Computed values

F8HgKNa2 (space group #10) was studied in r2SCAN, where its electron density of states mass equals 33 m_e, its effective density of conduction states at 300 K equals 4.8e+21 per cm³, its distance to the next conduction band of its spin equals 0.02 eV, its hole density of states mass equals 28 m_e, its effective density of valence states at 300 K equals 3.7e+21 per cm³ and its distance to the next valence band of its spin equals 0.03 eV.

Within r2SCAN + SOC, FeNi2PtN (space group P4/mmm) is found to have a magnetic anisotropy constant of -0.76 MJ/m³ and a magnetic anisotropy energy of -0.26 meV per magnetic atom.

The 193Ir Mössbauer spectrum of Ir2SbY5 (space group #140) was studied in r2SCAN, where its quadrupole splitting (Ir) equals -1.68 mm/s, its field gradient Vzz (Ir) equals -9.88 ×10²¹ V/m² and its field gradient's asymmetry (Ir) equals 0.80.

CeGeOS2 (space group P21/m) was studied in r2SCAN, where its nearest neighbours (Ce–O) equals 2.29 Å and its nearest neighbours (Ge–S) equals 2.38 Å.

Within r2SCAN with HSE06 band edges, vanadium-site molybdenum (Mo_V) in F2NaO2V (space group #4) (defect formation energy minimized over growth conditions) (remark: further charges may be stable; Its formation energy is below zero at every Fermi level, so either the crystal takes up this defect in bulk, or a competing phase that would limit it isn't listed) is found to have a formation energy with Fermi level in mid gap of -1.02 eV.

Within r2SCAN, Egyptian blue (CaCuO10Si4) (300 K) is found to have a lattice thermal conductivity within one 100 nm grain (a) of 2.6 W/(m K), a lattice thermal conductivity within one 100 nm grain (b) of 2.6 W/(m K) and a lattice thermal conductivity within one 100 nm grain (c) of 1.1 W/(m K).

Within r2SCAN, B12H12Tl2 (space group #202) (300 K) is found to have a frequency below which heat is carried in 100 nm grains (50%) of 24 cm-1 and a frequency below which heat is carried in 100 nm grains (90%) of 66 cm-1.

Ir4La6Pd (space group #121) was studied in r2SCAN, where its field gradient Vzz (Ir) equals -18.0 ×10²¹ V/m², its field gradient's asymmetry (Ir) equals 0.40, its quadrupole coupling size (Ir) equals 356 MHz and its highest NQR line (Ir) equals 182 MHz.